DFT results

Crystal, Space group, Functional, Remark, Formation energy from the elements [eV atom⁻¹]
hexagonal InNi2, #194, PET-OMat-S (machine-learned potential), -, -0.02
AlAgCo2, #187, SevenNet-0 (machine-learned potential), -, 0.10
AlYSc2N4, #8, DFT-PBEsol, -, -1.69
Na2Cl3, #167, PBE+D3(BJ), doubtful: it includes the strain energy of another functional's geometry, -1.37
Ti2MnRh, P4/mmm, PET-OMat-S (machine-learned potential), -, -0.63
FeCu3, #225, MACE-MPA-0 (machine-learned potential), -, 0.19
ZrAl2PbO6, #164, SevenNet-l3i5 (machine-learned potential), -, -2.48
BiGaAl2Sb4, P-4m2, DFT-PBE, -, -0.02